Task: estimate the detailed balance with unit sticking on optB88-vdW//rev-vdW-DF2 result for CH3C(CH2)CH3 on Mo(111) (remark: the same calculation in rev-vdW-DF2 missed its lab check on binding energies).
Answer: log10 of the desorption rate constant in s⁻¹ (200 °C) 3.3, log10 of the desorption rate constant in s⁻¹ (300 °C) 5.7 and log10 of the desorption rate constant in s⁻¹ (400 °C) 7.4

Task: estimate the r2SCAN+rVV10//rev-vdW-DF2 result for SiH2Cl2 on Si-terminated NbSi2(10-12) (remark: the same calculation in rev-vdW-DF2 missed its lab check; some starts fell apart, so it may be short-lived).
Answer: adsorption energy (negative if bound) -0.94 eV and formation energy (against HCl(g), SiH4(g) and H2(g)) -2.60 eV